Calculated properties

HSE06 gives the (100) surface of tungsten tantalum arsenide WTaAs3 (space group C2/m, no. 12) (11.0 Å film) a work function φ of 4.9 eV.
PET-OMat-S (machine-learned potential) gives a neutral hydrogen interstitial (H_{i}) in LaScGa2 intermetallic (space group Fm-3m, no. 225) (32-atom cell, from the pure elements) a ΔE_f of 0.1 eV.
r2SCAN gives the (11-20) surface of Hf3NbAl2C2 (space group P3m1) (4.8 Å film) an E_surf of 2.5 J/m^2.
r2SCAN gives a neutral missing iron atom (v_{Fe}) (next to 6 Fe and 2 Pt) in Fe7Pt intermetallic (space group Im-3m, no. 229) (32-atom cell) a mean outward relaxation of the nearest neighbours around the defect of -0.071 Å and a maximum displacement of a host atom from its unrelaxed position of 0.076 Å.
PET-OMAD-S (machine-learned potential) gives the (311) surface of L12 AuCu3 (space group Pm-3m) (4.5 Å film) an E_surf of 1.6 J/m^2.
r2SCAN gives a silicon atom occupying an indium lattice site (Si_{In}) in gold indium germanide Au5InGe (space group P4/mmm, no. 123) (1 in 4) a substitution energy of 1.2 eV.
HSE06 predicts that a neutral missing zirconium atom (v_{Zr}) (site 1 of 2) in zirconium tantalum tungsten carbide Zr2Ta2WC5 (space group Cm, no. 8) (30-atom cell, from the pure elements) (remark: doubtful: it includes the strain energy of another functional's geometry) has a ΔE_f of 5.7 eV.
PBEsol+DMFT gives the scandium manganese lead silicide Sc4Mn4Pb3Si (space group I4mm, no. 107) a maximum long-time d-shell magnetic moment in the paramagnetic phase of 3.551 μB and a maximum short-time (τ = 0) d-shell moment of 3.696 μB.
HSE06 gives the niobium titanium vanadium oxide Nb2TiVO8 (space group Cmmm, no. 65) a D(E) averaged from about 0.4 eV below to about 0.4 eV above E_F of 0.184 states/eV per atom, a DOS spin polarization near E_F of 63.89 % and a largest local magnetic moment (spin contribution) of 1.726 μB.
PBEsol predicts that MnFe4Ge3 (space group Im-3m) has an energy of mixing ΔE_mix (reference states: Mn5Ge3 and Fe5Ge3, both in space group Im-3m) of -50.91 meV/atom, a modulus of rigidity (Hill average) of 118.1 GPa, a polycrystalline Young's modulus (Hill) of 303.0 GPa, an elastic stiffness constant C11 of 355.3 GPa, an elastic stiffness constant C12 of 171.5 GPa and an elastic stiffness constant C44 of 139.6 GPa.
PBEsol predicts that the (110) surface of manganese nickel nitride MnNiN2 (space group I-42d, no. 122) (9.0 Å film) has an E_surf of 1.5 J/m^2.
HISS predicts that a neutral S-on-Se antisite (site 7 of 7) in In8Se7S (space group P3m1) (48-atom cell) has a theoretical maximum gap around the Fermi energy of 1.514 eV and a theoretical highest occupied to lowest unoccupied eigenvalue gap of 1.514 eV.